First-principles data

A titanium substitutional on niobium in B-Nb2O5 was studied in r²SCAN with HSE06 band edges (remark: such peaks were too low in GaN; this method missed its lab check on levels), where its peak photon energy emitted if electron capture by the 0 charge state is radiative equals 2.16 eV.
An indium substitutional on strontium in Aurivillius-phase SrBi2Ta2O9 in Cmc21 was studied in r²SCAN with HSE06 band edges + a polaron self-interaction correction (remark: a charge may not be stable; such peaks were too low in GaN; this method missed its lab check on levels), where its luminescence band maximum for radiative capture of a hole by the defect with charge 0 equals 1.91 eV.
Within r²SCAN with HSE06 band edges, a zirconium substitutional on gallium in zinc-blende GaAs in F-43m (remark: such peaks were too low in GaN; this method missed its lab check on levels) is found to have a luminescence band maximum for radiative capture of a hole by the defect with charge 0 of 0.96 eV.
Within r²SCAN with HSE06 band edges, S on F's site in α-AlF3 in R-3c (remark: such peaks were too low in GaN; this method missed its lab check on levels) is found to have a luminescence band maximum for radiative capture of a hole by the defect with charge -1 of 5.03 eV.
Within r²SCAN with HSE06 band edges, carbon in an interstitial position in InAl7N8 in Cm (an ordered alloy) (remark: a lower state may be missing; such peaks were too low in GaN) is found to have a peak photon energy emitted if electron capture by the +2 charge state is radiative of 1.17 eV.
Within r²SCAN with HSE06 band edges, copper in an interstitial position in wurtzite BeO in P63mc (remark: a lower state may be missing; the carriers may be the host's own; such peaks were too low in GaN) is found to have a luminescence band maximum for radiative capture of a hole by the defect with charge -1 of 5.52 eV.
Potassium in an interstitial position in alpha-Al2O3 was studied in r²SCAN with HSE06 band edges + a polaron self-interaction correction (remark: a lower state may be missing; such peaks were too low in GaN), where its luminescence band maximum for radiative capture of a hole by the defect with charge 0 equals 5.06 eV.
A chromium substitutional on zirconium in HfZrO4 in P21 (an ordered alloy) was studied in r²SCAN with HSE06 band edges (remark: such peaks were too low in GaN; this method missed its lab check on levels), where its peak photon energy emitted if electron capture by the 0 charge state is radiative equals 2.46 eV.
Within r²SCAN with HSE06 band edges, a ruthenium substitutional on gallium in GaAl7N8 in Cm (an ordered alloy) (remark: such peaks were too low in GaN) is found to have a luminescence band maximum for radiative capture of a hole by the defect with charge 0 of 2.19 eV.
An arsenic substitutional on oxygen in ferroelectric LiTaO3 in R3c was studied in r²SCAN with HSE06 band edges (remark: such peaks were too low in GaN; this method missed its lab check on levels), where its luminescence band maximum for radiative capture of a hole by the defect with charge -1 equals 2.81 eV.
Interstitial Mo in trigonal Te in P3121 was studied in r²SCAN+rVV10 with HSE06 band edges (remark: an unsure finite-size correction; a lower state may be missing; a charge may not be stable; such peaks were too low in GaN; this method missed its lab check on levels), where its peak photon energy emitted if electron capture by the +2 charge state is radiative equals 0.29 eV.
Ba on Zn's site in ZnInGaO4 in R3m was studied in r²SCAN with HSE06 band edges + a polaron self-interaction correction (remark: such peaks were too low in GaN), where its peak photon energy emitted if electron capture by the +1 charge state is radiative equals 1.77 eV.